Computed values

Within r²SCANh, Ge4SiO4Te2S4 (I-4) is found to have a magnetization M of 0.00 μB per atom.
TlBiO2 (I-4) was studied in r2SCAN meta-GGA, where its magnetization M equals 0.00 μB per atom.
Within r²SCAN+rVV10, ThTe2O6 (Pbcn) is found to have a magnetization M of 0.00 μB per atom.
ZrTaB4 (P6/mmm) was studied in r2SCAN meta-GGA, where its magnetization M equals 0.00 μB per atom.
Within r²SCAN+rVV10, ordered HgTa0.5Nb0.5HS2 (P3m1) is found to have a magnetization M of 0.00 μB per atom.
Within GGA-PBEsol, YAuH2 (P4/nmm) is found to have a magnetization M of 0.00 μB per atom.
Within r²SCAN+rVV10, Li3LuAt6 (P312) is found to have a magnetization M of 0.00 μB per atom.
FeB (P-6m2) was studied in r2SCAN meta-GGA (remark: the magnetic order is undecided), where its magnetization M equals 0.00 μB per atom. Measurements on FeB (FeB type, Pnma) find a saturation moment per atom of 0.56 μB (bulk magnetic measurements).
Within r2SCAN meta-GGA, MgSc5O8 (R-3m) is found to have a magnetization M of 0.00 μB per atom.
Within r²SCAN+rVV10, BiAl2Se4 (P4/nnc) is found to have a magnetization M of 0.00 μB per atom.
KLiO (Cmce) was studied in r2SCAN meta-GGA, where its magnetization M equals 0.00 μB per atom.
Within r2SCAN meta-GGA, KSi2As3 (C2/c) is found to have a magnetization M of 0.00 μB per atom.
LiAuZn2 (Fm-3m) was studied in r2SCAN meta-GGA, where its magnetization M equals 0.00 μB per atom.
Within r2SCAN meta-GGA, Fe7Co (Im-3m) is found to have a magnetization M of 2.52 μB per atom.
Within r²SCAN+rVV10, LiAsTe2 (C2/m) is found to have a magnetization M of 0.00 μB per atom.
Within r2SCAN meta-GGA, Mo2AlSi3 (P3112) is found to have a magnetization M of 0.00 μB per atom.
La2MgPd (Fm-3m) was studied in r2SCAN meta-GGA, where its magnetization M equals 0.00 μB per atom.
Ta3V3C (Fd-3m) was studied in GGA-PBEsol, where its magnetization M equals 0.00 μB per atom.
Sc2Cu3Al5 (Cmc21) was studied in GGA-PBEsol, where its magnetization M equals 0.00 μB per atom.
Li5Al4 (P-3m1) was studied in r2SCAN meta-GGA, where its magnetization M equals 0.00 μB per atom.
LiTaI6 (R-3) was studied in r²SCAN+rVV10, where its magnetization M equals 0.00 μB per atom.
Within r2SCAN meta-GGA, LaVO4 (P21/c) is found to have a magnetization M of 0.00 μB per atom.
Cs5TlSc2(BO3)4 (P-1) was studied in r2SCAN meta-GGA, where its magnetization M equals 0.00 μB per atom.
HgB2S2 (P-3m1) was studied in r²SCAN+rVV10, where its magnetization M equals 0.00 μB per atom.